Computed values

Al7SiP6As2 in Imm2, #44 (distant dopant pair) was studied in r²SCAN, where its calculated widest gap near the Fermi level equals 1.596 eV and its calculated gap between filled and empty levels equals 0.000 eV.
Within PBEsol, a neutral Mg-on-Zn antisite defect (MgZn) in MgZnS2 in I-42d, #122 (32-atom cell, chemical potentials of the pure elements) is found to have a formation energy of -1.15 eV.
Within HSEsol, Co substituting for Ni (CoNi) in ScRhNiZn in F-43m, #216 (1/8 substitution) (remark: doubtful) is found to have a density of states within about 0.4 eV of the Fermi level of 0.213 states/eV per atom.
K2MgSnTe4 in I-42m, #121 was studied in HSE06, where its volume equals 35.0 Å³ per atom.